DFT results

Within r2SCAN ΔSCF on r2SCAN+rVV10 geometries, a surface Pd atom (bonded to 9 Pd, and to Cl of the adsorbate; level with the adsorbate-free surface's top heavy atom; one of 2 alike) beside reacted HCl (split into Cl (on Pd) and H (on Pd)) on clean Pd(111) (coverage 0.95 per nm²) (remark: other products may be lower) is found to have a Pd 3d5/2 core-level binding energy relative to E$_{F}$ (calibrated against one experimental peak) of 335.03 eV, a Pd 3d5/2 core-level shift with respect to the substrate line of -0.05 eV, an initial-state component of the Pd 3d5/2 binding energy shift with respect to the substrate line of -0.16 eV and a Pd 3d5/2 final-state shift vs. the substrate line of 0.11 eV.